Relaxed structures from a DFT study of the etch step (*N)2(*NH)SiF + HF(g) + HF(g) → (*N)(*NH)SiF2 + *NH + HF(g) (HF breaking the Si-N back bond (to *N), with a second HF as the proton's relay) on amorphous Si3N4 with 4.3 F and 4.3 NH per nm²

They can include metastable forms, forms that only their symmetry keeps from distorting, and reference structures, such as a clean host or a free molecule. Many lattices were held, and may come from another functional. Learned potentials proposed many of the starting structures, and made any amorphous part.

A slab (7 F, 20 H, 41 N and 31 Si atoms), relaxed in r2SCAN+rVV10 with the first 39 atoms held:
99
Lattice="10.7284 0 0 0.5929 10.8538 0 0 0 22.5" pbc="T T F"
H 2.188 4.547 6
H 5.754 2.33 6.18
H 10.494 4.261 6.169
H 3.997 7.335 6.398
H 6.981 8.052 6.418
H 3.483 2.948 6.589
H 6.258 10.457 6.727
H 5.228 4.859 6.786
Si 1.007 4.577 6.898
H 1.956 8.568 7.009
H 10.335 1.802 7.179
N 3.734 6.919 7.282
Si 5.192 1.868 7.478
N 3.711 2.662 7.536
N 8.811 6.255 7.483
H 2.967 10.382 7.474
N 5.474 0.144 7.553
H 8.732 0.884 7.606
H 11.187 8.916 7.608
N 0.959 6.191 7.706
Si 7.428 7.49 7.714
N 8.138 0.096 7.828
Si 4.791 5.75 7.882
Si 2.231 7.385 7.867
N 10.335 8.554 8.019
N 1.193 3.546 8.275
Si 10.277 6.88 8.401
N 3.258 10.443 8.433
Si 10.619 2.415 8.501
N 6.178 6.616 8.522
Si 6.697 0.455 8.707
N 6.376 2.136 8.839
Si 2.889 3.427 8.774
Si 9.291 9.658 8.783
Si 8.696 4.95 8.914
N 7.897 8.588 8.904
N 9.094 3.269 8.985
N 3.942 4.813 9.137
N 2.371 7.853 9.543
Si 2.267 0.798 9.617
N 0.544 1.138 9.56
Si 3.485 9.26 9.636
Si 7.497 3.034 9.81
N 9.793 5.96 9.791
N 7.268 4.738 9.882
N 3.091 2.266 10.005
N 4.98 8.633 10.023
Si 6.638 8.917 10.038
Si 6.419 6.199 10.211
N 7.095 10.537 10.348
N 9.64 10.518 10.312
Si 3.923 5.098 10.826
N 3.439 10.57 10.806
Si 10.525 0.253 10.892
Si 1.954 7.075 11.112
N 7.055 7.578 11.067
N 5.007 6.291 11.24
N 2.297 5.341 11.284
N 7.796 2.446 11.41
Si 10.015 5.754 11.46
Si 8.425 10.33 11.519
Si 3.643 2.463 11.637
N 4.645 3.798 11.633
Si 4.69 7.944 11.64
N 0.96 9.675 11.612
N 11.094 7.056 11.742
N 10.498 4.112 11.826
N 3.026 8 12.146
Si 9.431 2.746 12.232
N 4.72 1.291 12.32
N 10.482 1.359 12.251
Si 1.426 4.251 12.349
Si 4.363 10.695 12.272
Si 10.629 8.569 12.439
N 8.947 8.856 12.366
Si 6.496 1.755 12.482
H 5.002 4.093 12.538
N 8.702 6.019 12.531
Si 7.914 7.507 12.507
N 2.203 2.713 12.576
N 5.273 9.275 12.608
N 7.39 0.389 12.895
Si 2.119 9.358 12.865
Si 1.262 1.397 13.217
H 8.645 5.414 13.342
N 2.916 10.84 13.308
H 5.584 9.181 13.572
F 6.33 2.807 13.67
F 8.976 3.05 13.727
F 1.396 4.945 13.786
F 7.019 7.555 13.827
H 7.862 10.726 13.758
N 0.846 8.793 13.877
H 4.369 1.687 14.187
H 0.931 8.132 14.636
F 0.79 1.781 14.673
F 4.257 1.614 15.127
F 6.213 10.332 15.221
H 5.096 0.251 15.382

A slab (7 F, 20 H, 41 N and 31 Si atoms), relaxed in r2SCAN+rVV10 with the first 39 atoms held:
99
Lattice="10.7284 0 0 0.5929 10.8538 0 0 0 22.5" pbc="T T F"
H 2.188 4.547 6
H 5.754 2.33 6.18
H 10.494 4.261 6.169
H 3.997 7.335 6.398
H 6.981 8.052 6.418
H 3.483 2.948 6.589
H 6.258 10.457 6.727
H 5.228 4.859 6.786
Si 1.007 4.577 6.898
H 1.956 8.568 7.009
H 10.335 1.802 7.179
N 3.734 6.919 7.282
Si 5.192 1.868 7.478
N 3.711 2.662 7.536
N 8.811 6.255 7.483
H 2.967 10.382 7.474
N 5.474 0.144 7.553
H 8.732 0.884 7.606
H 11.187 8.916 7.608
N 0.959 6.191 7.706
Si 7.428 7.49 7.714
N 8.138 0.096 7.828
Si 4.791 5.75 7.882
Si 2.231 7.385 7.867
N 10.335 8.554 8.019
N 1.193 3.546 8.275
Si 10.277 6.88 8.401
N 3.258 10.443 8.433
Si 10.619 2.415 8.501
N 6.178 6.616 8.522
Si 6.697 0.455 8.707
N 6.376 2.136 8.839
Si 2.889 3.427 8.774
Si 9.291 9.658 8.783
Si 8.696 4.95 8.914
N 7.897 8.588 8.904
N 9.094 3.269 8.985
N 3.942 4.813 9.137
N 2.371 7.853 9.543
N 0.526 1.111 9.521
Si 2.246 0.789 9.61
Si 3.475 9.261 9.637
N 9.795 5.955 9.789
Si 7.515 3.021 9.865
N 7.265 4.73 9.892
N 3.038 2.258 10.011
Si 6.635 8.914 10.041
N 4.968 8.646 10.054
Si 6.416 6.193 10.212
N 7.082 10.535 10.341
N 9.64 10.533 10.304
Si 3.931 5.102 10.826
N 3.35 10.544 10.817
Si 10.545 0.229 10.872
Si 1.945 7.105 11.111
N 7.064 7.568 11.05
N 2.325 5.394 11.304
N 5.013 6.291 11.252
N 8.104 2.547 11.45
Si 10.031 5.803 11.454
Si 8.397 10.404 11.486
Si 3.614 2.453 11.634
N 4.61 3.772 11.568
N 11.079 7.101 11.72
Si 4.66 7.936 11.66
N 0.91 9.672 11.657
N 10.625 4.218 11.861
Si 9.714 2.806 11.977
N 10.63 1.392 12.178
N 2.991 8.01 12.173
N 4.508 1.206 12.333
Si 4.234 10.632 12.305
H 5.143 3.99 12.396
Si 1.533 4.337 12.426
Si 10.558 8.583 12.442
N 8.883 8.903 12.365
N 8.723 6.051 12.535
Si 7.891 7.525 12.498
N 2.226 2.776 12.648
N 5.233 9.253 12.645
N 7.554 0.487 12.889
Si 2.039 9.328 12.924
Si 1.313 1.416 13.241
Si 7.514 2.143 13.185
H 4.779 1.429 13.291
F 6.468 3.347 13.326
H 8.691 5.479 13.368
N 2.837 10.788 13.377
F 9.052 2.923 13.612
H 5.463 9.129 13.626
H 8.119 10.751 13.712
F 1.468 5.056 13.847
F 7.007 7.529 13.829
N 0.753 8.748 13.907
H 0.828 8.047 14.63
F 0.748 1.802 14.669
F 7.366 1.879 14.847
F 5.184 0.686 15.141
H 6.013 1.139 15.23

A slab (7 F, 20 H, 41 N and 31 Si atoms), relaxed in r2SCAN+rVV10 with the first 39 atoms held:
99
Lattice="10.7284 0 0 0.5929 10.8538 0 0 0 22.5" pbc="T T F"
H 2.188 4.547 6
H 5.754 2.33 6.18
H 10.494 4.261 6.169
H 3.997 7.335 6.398
H 6.981 8.052 6.418
H 3.483 2.948 6.589
H 6.258 10.457 6.727
H 5.228 4.859 6.786
Si 1.007 4.577 6.898
H 1.956 8.568 7.009
H 10.335 1.802 7.179
N 3.734 6.919 7.282
Si 5.192 1.868 7.478
N 3.711 2.662 7.536
N 8.811 6.255 7.483
H 2.967 10.382 7.474
N 5.474 0.144 7.553
H 8.732 0.884 7.606
H 11.187 8.916 7.608
N 0.959 6.191 7.706
Si 7.428 7.49 7.714
N 8.138 0.096 7.828
Si 4.791 5.75 7.882
Si 2.231 7.385 7.867
N 10.335 8.554 8.019
N 1.193 3.546 8.275
Si 10.277 6.88 8.401
N 3.258 10.443 8.433
Si 10.619 2.415 8.501
N 6.178 6.616 8.522
Si 6.697 0.455 8.707
N 6.376 2.136 8.839
Si 2.889 3.427 8.774
Si 9.291 9.658 8.783
Si 8.696 4.95 8.914
N 7.897 8.588 8.904
N 9.094 3.269 8.985
N 3.942 4.813 9.137
N 2.371 7.853 9.543
Si 2.27 0.799 9.618
N 0.545 1.139 9.558
Si 3.482 9.263 9.639
Si 7.494 3.035 9.813
N 9.795 5.959 9.793
N 7.268 4.74 9.882
N 3.085 2.271 10.004
N 4.979 8.642 10.03
Si 6.638 8.917 10.035
Si 6.416 6.2 10.212
N 7.103 10.532 10.34
N 9.644 10.518 10.308
Si 3.921 5.099 10.828
N 3.425 10.567 10.811
Si 10.529 0.249 10.885
Si 1.953 7.076 11.113
N 7.052 7.579 11.068
N 5.004 6.295 11.239
N 2.292 5.341 11.282
N 7.793 2.454 11.418
Si 10.013 5.758 11.463
Si 8.428 10.333 11.512
Si 3.655 2.46 11.634
N 4.643 3.806 11.643
Si 4.689 7.948 11.641
N 0.96 9.674 11.612
N 11.094 7.057 11.749
N 10.487 4.112 11.841
N 3.026 8.002 12.148
N 4.744 1.272 12.222
N 10.481 1.357 12.244
Si 9.428 2.735 12.206
Si 1.428 4.247 12.348
Si 4.372 10.709 12.271
Si 10.63 8.573 12.441
N 8.948 8.86 12.363
Si 6.461 1.74 12.48
N 8.698 6.025 12.532
Si 7.913 7.515 12.506
N 2.204 2.712 12.568
H 4.982 4.096 12.556
N 5.272 9.278 12.621
N 7.394 0.393 12.885
Si 2.124 9.365 12.862
Si 1.27 1.399 13.207
N 2.921 10.848 13.311
H 8.653 5.436 13.354
H 5.55 9.148 13.589
F 6.328 2.78 13.684
F 8.99 3.009 13.745
H 7.833 10.706 13.733
F 1.393 4.94 13.786
F 7.02 7.557 13.829
N 0.849 8.802 13.877
H 0.933 8.151 14.645
F 0.766 1.789 14.657
H 8.547 2.086 15.094
F 7.197 10.6 15.531
H 7.189 0.453 15.761
F 8.274 1.65 15.882

A slab (7 F, 20 H, 41 N and 31 Si atoms), relaxed in r2SCAN+rVV10 with the first 39 atoms held:
99
Lattice="10.7284 0 0 0.5929 10.8538 0 0 0 22.5" pbc="T T F"
H 2.188 4.547 6
H 5.754 2.33 6.18
H 10.494 4.261 6.169
H 3.997 7.335 6.398
H 6.981 8.052 6.418
H 3.483 2.948 6.589
H 6.258 10.457 6.727
H 5.228 4.859 6.786
Si 1.007 4.577 6.898
H 1.956 8.568 7.009
H 10.335 1.802 7.179
N 3.734 6.919 7.282
Si 5.192 1.868 7.478
N 3.711 2.662 7.536
N 8.811 6.255 7.483
H 2.967 10.382 7.474
N 5.474 0.144 7.553
H 8.732 0.884 7.606
H 11.187 8.916 7.608
N 0.959 6.191 7.706
Si 7.428 7.49 7.714
N 8.138 0.096 7.828
Si 4.791 5.75 7.882
Si 2.231 7.385 7.867
N 10.335 8.554 8.019
N 1.193 3.546 8.275
Si 10.277 6.88 8.401
N 3.258 10.443 8.433
Si 10.619 2.415 8.501
N 6.178 6.616 8.522
Si 6.697 0.455 8.707
N 6.376 2.136 8.839
Si 2.889 3.427 8.774
Si 9.291 9.658 8.783
Si 8.696 4.95 8.914
N 7.897 8.588 8.904
N 9.094 3.269 8.985
N 3.942 4.813 9.137
N 2.371 7.853 9.543
Si 2.267 0.798 9.617
N 0.544 1.138 9.56
Si 3.486 9.26 9.636
Si 7.496 3.034 9.81
N 9.794 5.96 9.791
N 7.268 4.738 9.882
N 3.09 2.266 10.005
N 4.979 8.632 10.023
Si 6.637 8.917 10.038
Si 6.418 6.199 10.211
N 7.095 10.536 10.348
N 9.64 10.518 10.312
Si 3.923 5.097 10.827
N 3.437 10.569 10.806
Si 10.525 0.253 10.892
Si 1.955 7.074 11.112
N 7.054 7.578 11.067
N 5.008 6.29 11.241
N 2.297 5.341 11.283
N 7.796 2.446 11.41
Si 10.016 5.755 11.46
Si 8.425 10.33 11.519
Si 3.642 2.462 11.639
N 4.645 3.797 11.634
Si 4.691 7.944 11.64
N 0.96 9.675 11.612
N 11.095 7.057 11.742
N 10.498 4.112 11.825
N 3.026 8.001 12.146
N 10.482 1.359 12.249
Si 9.431 2.746 12.231
N 4.72 1.289 12.319
Si 1.426 4.251 12.35
Si 4.362 10.694 12.271
Si 10.629 8.569 12.438
N 8.947 8.856 12.365
Si 6.496 1.756 12.481
H 4.999 4.092 12.539
N 8.703 6.019 12.531
Si 7.914 7.507 12.507
N 2.203 2.714 12.578
N 5.273 9.275 12.608
N 7.389 0.39 12.894
Si 2.119 9.359 12.865
Si 1.261 1.397 13.216
H 8.643 5.413 13.34
N 2.916 10.841 13.307
H 5.592 9.182 13.569
F 6.328 2.807 13.669
F 8.976 3.05 13.726
F 1.395 4.948 13.784
F 7.018 7.551 13.825
H 7.862 10.726 13.757
N 0.845 8.793 13.876
H 4.38 1.657 14.211
H 0.93 8.135 14.638
F 0.785 1.78 14.671
F 4.291 1.559 15.151
F 6.254 10.282 15.224
H 5.139 0.203 15.385

A slab (7 F, 20 H, 41 N and 31 Si atoms), relaxed in r2SCAN+rVV10 with the first 39 atoms held:
99
Lattice="10.7284 0 0 0.5929 10.8538 0 0 0 22.5" pbc="T T F"
H 2.188 4.547 6
H 5.754 2.33 6.18
H 10.494 4.261 6.169
H 3.997 7.335 6.398
H 6.981 8.052 6.418
H 3.483 2.948 6.589
H 6.258 10.457 6.727
H 5.228 4.859 6.786
Si 1.007 4.577 6.898
H 1.956 8.568 7.009
H 10.335 1.802 7.179
N 3.734 6.919 7.282
Si 5.192 1.868 7.478
N 3.711 2.662 7.536
N 8.811 6.255 7.483
H 2.967 10.382 7.474
N 5.474 0.144 7.553
H 8.732 0.884 7.606
H 11.187 8.916 7.608
N 0.959 6.191 7.706
Si 7.428 7.49 7.714
N 8.138 0.096 7.828
Si 4.791 5.75 7.882
Si 2.231 7.385 7.867
N 10.335 8.554 8.019
N 1.193 3.546 8.275
Si 10.277 6.88 8.401
N 3.258 10.443 8.433
Si 10.619 2.415 8.501
N 6.178 6.616 8.522
Si 6.697 0.455 8.707
N 6.376 2.136 8.839
Si 2.889 3.427 8.774
Si 9.291 9.658 8.783
Si 8.696 4.95 8.914
N 7.897 8.588 8.904
N 9.094 3.269 8.985
N 3.942 4.813 9.137
N 2.371 7.853 9.543
Si 2.268 0.798 9.619
N 0.544 1.14 9.562
Si 3.484 9.263 9.637
Si 7.494 3.035 9.812
N 9.794 5.959 9.792
N 7.268 4.739 9.883
N 3.087 2.269 10.002
N 4.98 8.637 10.025
Si 6.639 8.916 10.038
Si 6.419 6.2 10.211
N 7.105 10.532 10.345
N 9.644 10.517 10.313
Si 3.922 5.1 10.825
N 3.428 10.567 10.81
Si 10.527 0.255 10.894
Si 1.954 7.074 11.112
N 7.06 7.576 11.065
N 5.007 6.294 11.24
N 2.295 5.341 11.281
N 7.781 2.449 11.418
Si 10.017 5.754 11.461
Si 8.431 10.323 11.517
Si 3.653 2.459 11.632
N 4.645 3.805 11.641
Si 4.686 7.947 11.639
N 0.96 9.677 11.617
N 11.095 7.056 11.747
N 10.495 4.109 11.831
N 3.025 7.999 12.147
N 4.746 1.273 12.226
Si 9.426 2.743 12.237
N 10.482 1.359 12.255
Si 1.428 4.245 12.345
Si 4.375 10.702 12.271
Si 6.468 1.722 12.45
Si 10.634 8.569 12.443
N 8.951 8.854 12.371
H 4.975 4.112 12.55
N 8.702 6.017 12.532
Si 7.916 7.506 12.506
N 2.209 2.711 12.569
N 5.274 9.272 12.609
N 7.389 0.384 12.891
Si 2.126 9.365 12.863
Si 1.272 1.399 13.215
N 2.928 10.845 13.312
H 8.662 5.422 13.35
H 5.557 9.17 13.579
F 6.303 2.759 13.698
F 8.963 3.05 13.731
H 7.842 10.707 13.743
F 1.4 4.938 13.783
F 7.023 7.551 13.829
N 0.854 8.797 13.88
H 0.946 8.136 14.639
F 0.795 1.787 14.671
H 5.313 2.364 14.94
F 6.128 10.428 15.169
H 5.15 0.398 15.434
F 4.757 1.944 15.578

A slab (6 F, 19 H, 41 N and 31 Si atoms), relaxed in r2SCAN+rVV10 with the first 39 atoms held:
97
Lattice="10.7284 0 0 0.5929 10.8538 0 0 0 22.5" pbc="T T F"
H 2.188 4.547 6
H 5.754 2.33 6.18
H 10.494 4.261 6.169
H 3.997 7.335 6.398
H 6.981 8.052 6.418
H 3.483 2.948 6.589
H 6.258 10.457 6.727
H 5.228 4.859 6.786
Si 1.007 4.577 6.898
H 1.956 8.568 7.009
H 10.335 1.802 7.179
N 3.734 6.919 7.282
Si 5.192 1.868 7.478
N 3.711 2.662 7.536
N 8.811 6.255 7.483
H 2.967 10.382 7.474
N 5.474 0.144 7.553
H 8.732 0.884 7.606
H 11.187 8.916 7.608
N 0.959 6.191 7.706
Si 7.428 7.49 7.714
N 8.138 0.096 7.828
Si 4.791 5.75 7.882
Si 2.231 7.385 7.867
N 10.335 8.554 8.019
N 1.193 3.546 8.275
Si 10.277 6.88 8.401
N 3.258 10.443 8.433
Si 10.619 2.415 8.501
N 6.178 6.616 8.522
Si 6.697 0.455 8.707
N 6.376 2.136 8.839
Si 2.889 3.427 8.774
Si 9.291 9.658 8.783
Si 8.696 4.95 8.914
N 7.897 8.588 8.904
N 9.094 3.269 8.985
N 3.942 4.813 9.137
N 2.371 7.853 9.543
N 0.526 1.111 9.524
Si 2.245 0.791 9.609
Si 3.474 9.261 9.637
N 9.8 5.948 9.79
Si 7.521 3.021 9.851
N 7.265 4.73 9.893
N 3.039 2.258 10.014
N 4.967 8.648 10.05
Si 6.635 8.918 10.039
Si 6.415 6.192 10.212
N 7.081 10.539 10.34
N 9.642 10.524 10.303
Si 3.92 5.098 10.827
N 3.359 10.551 10.818
Si 10.544 0.223 10.871
Si 1.937 7.1 11.109
N 7.049 7.574 11.056
N 5.007 6.285 11.246
N 2.308 5.383 11.296
N 8.106 2.52 11.413
Si 10.021 5.795 11.462
Si 8.399 10.421 11.49
Si 3.597 2.453 11.642
N 4.587 3.771 11.585
Si 4.663 7.931 11.65
N 11.071 7.097 11.719
N 0.915 9.664 11.653
N 10.598 4.201 11.886
Si 9.689 2.778 12.004
N 10.625 1.374 12.186
N 2.993 8.002 12.169
Si 4.233 10.63 12.308
N 4.505 1.214 12.367
H 5.146 3.994 12.397
Si 1.514 4.328 12.427
Si 10.555 8.582 12.441
N 8.88 8.913 12.368
N 8.729 6.073 12.547
Si 7.887 7.537 12.501
N 5.23 9.251 12.644
N 2.209 2.765 12.652
N 7.55 0.525 12.872
Si 2.04 9.316 12.921
Si 7.414 2.2 13.133
F 6.644 3.633 13.142
Si 1.301 1.402 13.244
H 4.766 1.478 13.317
H 8.531 5.404 13.278
N 2.839 10.778 13.382
F 9.001 2.848 13.63
H 5.443 9.092 13.623
H 8.056 10.814 13.708
F 1.475 5.053 13.846
F 6.993 7.538 13.827
N 0.753 8.743 13.905
H 0.822 8.04 14.628
F 0.752 1.783 14.68
F 6.943 1.974 14.682
